According to DFT-r2SCAN, SrRhF6 (R-3m, rhombohedral) has a ΔE for F2 release of 3.25 eV per molecule and a first-step weight loss due to F2 release of 6.2 %.

According to r2SCAN+rVV10, potassium hexafluorochromate(IV) (I4/mmm, tetragonal) (remark: the crystal is unstable) has a ΔE for F2 release of 4.13 eV per molecule.

According to DFT-r2SCAN, RbAgF6 (R-3, rhombohedral) has a ΔE for F2 release of 0.61 eV per molecule and a first-step weight loss due to F2 release of 12.4 %.

According to DFT-r2SCAN, Rb3NiF7 (P4/mbm, tetragonal) has a ΔE for F2 release of 3.20 eV per molecule and a first-step weight loss due to F2 release of 4.2 %.

At the DFT-r2SCAN level, ZnPdF6 (R-3, rhombohedral) shows a ΔE for F2 release of 3.02 eV per molecule and a first-step weight loss due to F2 release of 6.6 %.

According to DFT-r2SCAN, LiAgF4 (C2/c, monoclinic) has a ΔE for F2 release of 2.00 eV per molecule and a first-step weight loss due to F2 release of 10.0 %.

According to r2SCAN+U, NaVF6 (R-3, rhombohedral) has a ΔE for F2 release of 3.91 eV per molecule and a first-step weight loss due to F2 release of 10.1 %.

At the DFT-r2SCAN level, MgNiF6 (R-3, rhombohedral) shows a ΔE for F2 release of 1.42 eV per molecule and a first-step weight loss due to F2 release of 9.6 %.